{"compound": "reaction of one Ni(CH₂CHCH₂)₂, 3 Al(CH₃)₃ and 5/2 H₂, all in the gas phase, to give one solid NiAl plus 2 gaseous Al(CH₂CHCH₂)(CH₃)₂ and 5 gaseous CH₄", "method": "rev-vdW-DF2", "remark": "this method missed its lab check, putting depositions too far uphill", "electronic energy of reaction [eV]": -5.45, "Gibbs free energy of reaction at 200 °C and 1 bar partial pressure of each gas [eV]": -4.82, "Gibbs free energy of reaction at 300 °C and 1 bar partial pressure of each gas [eV]": -4.79, "Gibbs free energy of reaction at 400 °C and 1 bar partial pressure of each gas [eV]": -4.74}
{"compound": "reaction Pt(CH2CHCH2)2(g) + O3(g) → Pt(s) + 2 CH2CCH2(g) + O2(g) + H2O(g)", "method": "RPBE//rev-vdW-DF2", "remark": "this method missed its lab check, putting depositions too far uphill", "electronic energy of reaction [eV]": -1.93, "Gibbs free energy of reaction at 200 °C and 1 bar partial pressure of each gas [eV]": -3.67, "Gibbs free energy of reaction at 300 °C and 1 bar partial pressure of each gas [eV]": -4.00, "Gibbs free energy of reaction at 400 °C and 1 bar partial pressure of each gas [eV]": -4.33}